| Formula | System | Method | Remark | Result |
|---|---|---|---|---|
| a-Si<sub>3</sub>N<sub>4</sub> with 4.3 NH<sub>2</sub>/nm² and 4.3 NH/nm² | reaction MoOF4 → MoOF3* + F* at a full inhibitor layer of acetic acid (bound by AcOH + NH2* → C2H3O2* + NH3; 4.3 per nm²), 1.16 nm² supercell, gas pressure 10 Pa | transition-state theory on rev-vdW-DF2//r2SCAN+rVV10 | not checked against measurements; from a constrained structure, not a true saddle; its edge-sharing tetrahedra may be unusually reactive; one patch of a glass that a learned potential made; other bonds change too; the product can fall back, so it assumes a further step that takes 1 s; the slab has a lower form; the true top may be higher; with estimated vibrations | log10 of the net rate per site in s⁻¹ at 250 °C, ignoring competing reactions -2.8; log10 of the net rate per site in s⁻¹ at 400 °C, ignoring competing reactions -4.9; log10 of the net rate per site in s⁻¹ at 550 °C, ignoring competing reactions -6.3 |
| clean Cu(111) surface | MoO2Cl2 adsorbed on a full inhibitor layer of butanethiol (bound by BuSH → C4H9S* + ½ H2; 6.1 per nm²), 1.48 nm² supercell, gas pressure 10 Pa | transition-state theory on optB88-vdW//r2SCAN+rVV10 | not checked against measurements; with estimated vibrations | log10 of the fractional coverage of physisorbed or chemisorbed intact molecules in equilibrium with the gas at 400 °C, not counting reactions -8.5 |
| Si0.5Ge0.5(100)-(2×1), with one H on each dimer atom | etch step (*Si)GeH3 + *Si-H → *Si + *Si + GeH4(g) (GeH4 leaving, with a neighbour's H; once the site has reacted with 2 H2), at the Ge that starts bonded to H at 1.53, H at 1.53, H at 1.54 and Si at 2.39 Å, whose 2.39 Å bond breaks, 1.22 nm² cell | r2SCAN+rVV10 | its k-points omit Γ, so the gap may be too wide; may include the relief of strain in an etched pit; one random arrangement of the alloy | position of the slab's highest occupied electronic level after the step and loss of any gaseous product (vacuum level set to zero) -5.16 eV; slab LUMO energy vs. vacuum after reaction, with any gas-phase product removed -4.45 eV |
| EtCOOH adsorbed on bare W(110) | molecular adsorption, coverage 0.88 nm⁻² | vdW-DF2 | the same calculation in r2SCAN+rVV10 missed its lab check | adsorbate binding energy E<sub>b</sub> (more negative = stronger binding) -1.27 eV |
| gas-phase dissociative electron attachment e⁻ + Te(iPr)F → Te(iPr) + F⁻ | - | r2SCAN-D4//ωB97X-D3(BJ) | not checked against measurements; a structure keeps a stray imaginary mode | thermochemical threshold at 0 K 0.28 eV |
| isolated neutral Kr–Sr atom pair | projectile: Sr, target: Kr at rest, energy: lab frame, scattering: classical, potential: repulsive part, state: lowest found | scalar-relativistic r2SCAN | not checked against measurements | S<sub>n</sub> at 205 eV 540 eV Å²; S<sub>n</sub> at 614 eV 938 eV Å²; S<sub>n</sub> at 2046 eV 1580 eV Å²; S<sub>n</sub> at 6137 eV 2490 eV Å² |
| interface model 3 of SiO<sub>2</sub> on Si(001) | Si dangling bond (backed by three Si, a centre of the Pb family) with B in place of the Si near the interface, located in Si, interface 1 at a distance of 0.9 Å | HSE06 | one site in one model | spin-only total magnetic moment of the supercell, charge state -1 1 μ_B; distance from the B atom to its nearest bonded neighbor, Si, in the -1 charge state 1.947 Å; IAO partial charge on B (charge state -1) -0.82 e; peak single-atom spin from Hirshfeld population analysis, on B, in the -1 charge state 0.44 μ_B |
| bare cubic TaN(100), distorted | C atom (in C3H9Si; bonded to 3 H and Si; one of 3 alike) of reacted SiMe3(NMe2) (split into C3H9Si (on N) and C2H6N (on Ta)), coverage 0.65 per nm² | RPBE ΔSCF on r2SCAN+rVV10 geometries | not checked against measurements; the thin slab distorts; the surface is metastable, as it has a lower form; the slab is probably too thin, so it may be 0.4 eV off; other products may be lower | C 1s core-level shift vs. C bound to 3 H and Si in gas-phase DMATMS after adding the work function of the adsorbate-free surface -1.44 eV |
| decomposition of adsorbed MoCl<sub>4</sub> to adsorbed MoCl<sub>3</sub> and adsorbed Cl on the silicon-terminated (10-11) face of hexagonal MoSi<sub>2</sub> | - | harmonic transition-state theory on r2SCAN+rVV10//rev-vdW-DF2 | the same calculation in rev-vdW-DF2 missed its lab check on barriers; the surface itself rearranges; the barrier may be too low, as DFT didn't follow the whole path | log10 k<sub>fwd</sub> (s⁻¹) at 200 °C 10.4; log10 k<sub>fwd</sub> (s⁻¹) at 300 °C 10.8; log10 k<sub>fwd</sub> (s⁻¹) at 400 °C 11.0; log₁₀(k_−1/s⁻¹), reverse step, per site with θ = 1 for each reacting adsorbate, T = 300 °C 1.9; log10 of the reaction probability per gas-surface collision at 300 °C 0.0 |
| model 2 of an O vacancy with added 2 H near the a-SiO<sub>2</sub>/a-InGaZnO<sub>4</sub> interface | depth in a-InGaZnO<sub>4</sub> = 1.2 Å, relative to interface 1 | HSE06 | one site in one model; the defect moves or rebonds away from this site; a nearby site is lower; a lower structure may be missing; the passivant doesn't stay bonded at the defect; an unsure charge correction; not checked against measurements | energy of reaction for passivation, atoms referenced to H<sub>2</sub> molecules, Fermi energy at midgap of a-InGaZnO<sub>4</sub> (negative = exothermic) -3.65 eV |
| the reaction SiBr2Cl2* → SiBr2Cl* + Cl* on Si-terminated TaSi2(10-12) | - | RPBE//rev-vdW-DF2 | - | transition-state energy relative to the gas-phase reactant 1.20 eV |
| unsupported (001) nanosheet comprising 6 cationic layers of orthorhombic Pca21-HfO<sub>2</sub> | polar c direction, each 52 Å² 1×2 cell carrying 2 OH⁻ on its positive polar surface and as many H⁺ on its negative one, with 1 Si in place of Hf in the outermost cation plane on the positive side | r2SCAN+rVV10 | not checked against measurements | Si solution energy E<sub>sol</sub> (α-cristobalite as source, monoclinic HfO<sub>2</sub> as by-product) -0.004 eV per Si |
| non-crystalline SiCN hydrogenated to 39 at.% H (cell formula Si<sub>36</sub>N<sub>22</sub>C<sub>28</sub>H<sub>54</sub>) | reaction Si-C + HBr → Si-Br + H-C of one molecule with one Si-C bond, one representative site, d(Si–C) = 1.87 Å, attacked Si bound to 1 N + 3 C, leaving C to 2 H + 2 Si, ∠Si–C–X = 105°, 113°, 117° | PBE0-D3(BJ) on r2SCAN+rVV10 geometries | barely checked against measurements; the glass is a bond-switching model; other bonds change too; probably about 0.2 eV too low, to judge by coupled cluster on molecules; the highest of 2 saddles | transition-state energy relative to the gas-phase molecule and pristine glass 1.82 eV; E<sub>TS</sub> − E(lowest state of the molecule beside the bond) 2.29 eV |
| La/Ta co-doped tetragonal Hf<sub>0.5</sub>Zr<sub>0.5</sub>O<sub>2</sub> (P42/nmc) with 6.25% La and 6.25% Ta on the cation sites | polar-phase (001) in-plane lattice, ε<sub>∥</sub> = -2%, this phase in its lowest-energy epitaxial orientation, single quasirandom Hf<sub>14</sub>Zr<sub>14</sub>La<sub>2</sub>Ta<sub>2</sub>O<sub>64</sub> supercell | r2SCAN+rVV10 | this method missed its lab check; functionals disagree widely | direction-averaged clamped-strain static permittivity 50.9; out-of-plane static dielectric constant at fixed strain, with the fourfold axis along the film normal 21.6; smallest eigenvalue of the static ε<sub>r</sub> tensor at zero strain change 21.6; intermediate principal low-frequency dielectric constant at constant strain, ionic plus electronic 61.1; highest principal component of the static clamped-strain permittivity 69.9 |
| non-polar orthorhombic (Pbcn) HfO2 with Al on 6.25% of the cation sites and compensating vacancies on 1.56% of the O sites, with the dopants filling adjacent cation planes in turn, normal to the polar phase's b axis | stress-free, Hf30Al2O63 cell | r²SCAN | not checked against measurements | calculated band gap (counting any defect levels) 4.38 eV |
| the gas-phase reaction WI3 → WI2 + I | - | a collision-limit estimate on ωB97M(2)//PBE0-D3(BJ) with Lindemann falloff | not checked against measurements | lg(k<sub>upper</sub> / s⁻¹) at 300 °C, 100 Pa of N<sub>2</sub> -13.8 |